Computed values

Task: estimate the r2SCAN+U+rVV10 result for Ni4MnRe2As4TeO26 [P3].
Answer: bulk modulus 100 GPa

Q: What does DFT-r2SCAN give for Ti4Ge3N8 [R-3m]?
A: The bulk modulus is 120 GPa.

Q: What does DFT-r2SCAN give for KZr4O3 [R-3m]?
A: The bulk modulus is 132 GPa.

Q: What does DFT-r2SCAN give for CaBi2O6 [P4_2/mnm]?
A: The bulk modulus is 126 GPa.

Task: estimate the r2SCAN+rVV10 result for HfSi3S8 [P21].
Answer: bulk modulus 21 GPa

Q: What does DFT-r2SCAN give for Na2MgRuH6 [Fm-3m]?
A: The bulk modulus is 65 GPa.

Q: What does DFT-r2SCAN give for Ca2LaMg2Si2O8(AsO4) [I4_1/acd]?
A: The bulk modulus is 135 GPa.

Q: What does DFT-r2SCAN give for Sc2SbAs [R-3m]?
A: The bulk modulus is 80 GPa.

Task: estimate the DFT-r2SCAN result for NbSbO4 [Pnna].
Answer: bulk modulus 86 GPa

Q: What does r2SCAN+rVV10 give for PdTe4 [Pmna]?
A: The bulk modulus is 41 GPa.

Task: estimate the DFT-r2SCAN result for Ag9Au17Te [Imm2].
Answer: bulk modulus 127 GPa

Task: estimate the DFT-r2SCAN result for La2Fe14B [P4_2/mnm].
Answer: bulk modulus 130 GPa

Q: What does DFT-r2SCAN give for ThCoNiGa2 [P4/nmm]?
A: The bulk modulus is 121 GPa.

Task: estimate the DFT-r2SCAN result for LaNi4Cd [F-43m].
Answer: bulk modulus 128 GPa

Q: What does r2SCAN+rVV10 give for CdS2 [Pbca]?
A: The bulk modulus is 69 GPa.

Q: What does DFT-r2SCAN give for LaNb2O6 [C2/m]?
A: The bulk modulus is 134 GPa.

Q: What does DFT-r2SCAN give for InHf4S8 [R-3m]?
A: The bulk modulus is 26 GPa.

Q: What does r2SCAN+U give for nickel selenite [Pnma]?
A: The bulk modulus is 115 GPa.

Task: estimate the DFT-r2SCAN result for Sr3SnSeS3 [Cm].
Answer: bulk modulus 43 GPa

Q: What does r2SCAN+rVV10 give for gallium antimonate [Pnc2]?
A: The bulk modulus is 218 GPa.

Task: estimate the DFT-r2SCAN result for Sc3Hf2Sn3 [Pnma].
Answer: bulk modulus 90 GPa

Q: What does r2SCAN+rVV10 give for magnesium heptaboride [Cmmm]?
A: The bulk modulus is 179 GPa.

Q: What does r2SCAN+U give for Mn15O16 [I4_1/amd]?
A: The bulk modulus is 150 GPa.

Task: estimate the DFT-r2SCAN result for LiCaLaWO6 [P-1].
Answer: bulk modulus 101 GPa

Q: What does DFT-r2SCAN give for TiCo3Al2 [P-3m1]?
A: The bulk modulus is 186 GPa.

Q: What does DFT-r2SCAN give for Sc3GeSi4 [Amm2]?
A: The bulk modulus is 95 GPa.

Task: estimate the DFT-r2SCAN result for ZrTiN2 [Fd-3m].
Answer: bulk modulus 271 GPa

Task: estimate the DFT (LDA) result for Pd5Hg [C2/m].
Answer: bulk modulus 205 GPa

Q: What does DFT-r2SCAN give for Ba2Pd6Si [R-3m]?
A: The bulk modulus is 95 GPa.

Task: estimate the DFT-r2SCAN result for YZr2N3 [I4/mmm].
Answer: bulk modulus 226 GPa

Q: What does r2SCAN+rVV10 give for CdZn2Sn3N6 [I-42d]?
A: The bulk modulus is 148 GPa.

Q: What does DFT-r2SCAN give for Ti19GeS36 [P-3m1]?
A: The bulk modulus is 41 GPa.